Calculated properties

GaN (0001) (otherwise H-covered, in-plane strain: −3.0%), reaction NH2* + H* → NH3(g) (recombinative desorption) at two neighbouring top atoms (Ga-NH2 and Ga-H), H-covered to 0.75 monolayer, 0.99 nm² periodic surface cell
functional: RPBE//r²SCAN+rVV10
remark: not checked against measurements; the surface rearranged as it relaxed
reaction energy ΔEr to the isolated products: 2.13 eV
E_rxn, adsorbed final state, no desorption: 1.06 eV
desorption energy of the volatile product: 1.06 eV

Chevrel phase InMo6Se8, at the r2SCAN equilibrium geometry
functional: HSE06 + Boltzmann transport with a constant mean free path
remark: the same calculation in r2SCAN missed its lab check
Hall carrier density at 295 K from the absolute value of the average Hall coefficient: 1.79 ×10²² cm⁻³
Hall mobility per nanometre of carrier mean free path (T = 295 K): 0.799 cm2/V·s

gaseous Cu(nacnac)(CO), name: carbonyl(N,N'-dimethyl-2,4-pentanediiminato)copper
functional: B2GP-PLYP-D3(BJ)//ωB97X-D3(BJ)
remark: not checked against measurements; spin-contaminated
vertical ionisation energy (VIE): 7.00 eV
adiabatic IP: 6.90 eV

a-In-Ga-O (cation ratio In:Ga = 1:2), O vacancy (charge +1; the missing O was bonded to 1 In and 3 Ga; nearest metals Ga at 1.8 Å, Ga at 1.8 Å, Ga at 2.3 Å, In at 2.8 Å and Ga at 3.1 Å)
functional: r2SCAN meta-GGA
remark: not checked against measurements; a learned potential made the glass; this form is never the stable one in HSE06
standard deviation of the full EPR spectrum due to In, Ga and H hyperfine splittings: 87.3 mT
rms width of the whole ESR spectrum from In, Ga and H hyperfine coupling with the dominant nucleus omitted: 20.3 mT
PR_spin (fraction of cell, ≈180 atoms): 0.036

TiN (100), bare, reaction Mo(C6H6)2 → C12H11Mo* + H* (by C-H scission, on the surface's metal atoms) at a full inhibitor layer of aniline (bound by aniline → C6H6N* + ½ H2; 4.5 per nm²), less one molecule per cell,, cell footprint 1.78 nm²
functional: optB88-vdW//r²SCAN+rVV10
remark: not checked against measurements; a structure isn't fully relaxed; other bonds change too
energy of the transition state with respect to the separated reactants: 0.18 eV
ETS(inhibited) − ETS(uninhibited), each at its best site: -0.13 eV
ΔE, separated reactants → adsorbed products: 0.09 eV

cyclo[CCHCHCH(O)CHCH](ads) on Mo(110)
functional: r²SCAN+rVV10//rev-vdW-DF2
remark: the same calculation in rev-vdW-DF2 missed its lab check
formation energy relative to H2O(g), CH4(g) and H2(g): 5.35 eV

AlN, Li on the Al site (LiAl), global-minimum configuration found for each charge state
functional: HSE06 hybrid DFT
remark: not checked against measurements
lowest eigenvalue of the elastic dipole tensor in charge state 0 (positive for lattice expansion): 3.6 eV
middle principal value of the elastic dipole tensor Pij at q = 0 (positive = expands the crystal): 5.5 eV
elastic dipole tensor, max. principal value (q = 0, > 0 for expansion): 8.7 eV

aqueous cleavage of the B-O bond of B(OH)2-OSi(OH)3 (a cluster model of borosilicate glass) by HF with H3PO4, explicit solvation by 3 extra waters, 1 molar etchant in preassociated form, associative channel
functional: ωB97M-V/SMD//B3LYP-D4
remark: this method missed its lab check
Gibbs free energy of the reactant complex relative to the separated reactants at 25 °C: 27.4 kJ mol⁻¹
G_rel of the 1st TS (forming B–F bond, 25 °C, zero at separated reactants): 41.0 kJ mol⁻¹
Gibbs free energy at 25 °C of adduct intermediate Int1 referenced to the infinitely separated reactants: 19.3 kJ mol⁻¹
ΔG of TS2 vs. separated reactants (H transfer, 25 °C): 28.8 kJ mol⁻¹
Gibbs free energy change from the separated reactants to the second intermediate, an adduct, at 25 °C: 28.2 kJ mol⁻¹
relative Gibbs energy of TS3 (B-O scission, 25 °C, separated reactants = 0): 50.3 kJ mol⁻¹

gaseous CrCp, name: (cyclopentadienyl)chromium
functional: ωB97X-D3(BJ)
zero-point energy: 2.258 eV

hexafluorobutadiene adsorbed on Si0.5Ge0.5(100)-(2×1), with one H on each dimer atom, non-dissociative adsorption, θ = 0.82 nm⁻²
functional: r²SCAN+rVV10
remark: one random arrangement of the alloy; at best metastable, as a reacted form is lower in r2SCAN+rVV10
substrate deformation energy E_def,sub: 0.01 eV
adsorbate distortion energy: 0.00 eV
adsorbate-surface interaction energy E_int at the adsorbed geometry: -0.35 eV
dispersion component of the adsorption energy from the nonlocal correlation functional: -0.26 eV

a-In-Zn-O (cation ratio In:Zn = 1:3), Zn atom (bonded to 4 O; 3.24 Å from the defect) at interstitial H (charge -1; as H on metal; nearest metals Zn at 1.7 Å, Zn at 1.7 Å, Zn at 2.5 Å, Zn at 2.7 Å and Zn at 2.8 Å)
functional: HSE06 on r²SCAN geometries
remark: such values missed their lab check; a learned potential made the glass; usually not the lowest form at this charge
C_Q(⁶⁷Zn): 25.8 MHz

polar o-phase of Hf0.5Zr0.5O2 (Pca2_1) with Si substituting 3.12% of the cations and 3.12% of the O sites left vacant without charge compensation, σ = 0, single SQS configuration, Zr16Hf15SiO62
functional: r2SCAN meta-GGA
remark: not checked against measurements
calculated band gap Eg (counting any defect levels): 1.6 eV

gaseous PtMe2(cod), name: (1,5-cyclooctadiene)dimethylplatinum
functional: PBE0-D3(BJ)//ωB97X-D3(BJ)
remark: not checked against measurements; more diffuse functions might bind the anion more; the ion is at best metastable; a dipole-bound anion wouldn't show in this basis
EA_ad: -0.15 eV

the gas-phase dissociative ionization e⁻ + SiH2(CO) → SiH(CO)⁺ + H + 2 e⁻
functional: CCSD(T)//ωB97X-D3(BJ)
remark: not checked against measurements
0 K thermochemical threshold energy: 11.00 eV

amorphous In-Ga-Zn oxide (In:Ga:Zn = 1:1:2), O atom (bonded to 2 In and 2 Zn at 1.95 to 2.14 Å), defect-free, quenched sample 1
functional: HSE06 on r²SCAN geometries
remark: such values missed their lab check; a learned potential made the glass
¹⁷O NMR quadrupolar coupling parameter C_Q: -2.01 MHz

a-In-Zn-O (cation ratio In:Zn = 1:5), Zn atom (bonded to 4 O at 1.93 to 2.05 Å) (the 3rd highest in coupling of 3 such), melt-quench model no. 2, without defects
functional: HSE06 on r²SCAN geometries
remark: such values missed their lab check; a learned potential made the glass
C_Q(⁶⁷Zn): -18.1 MHz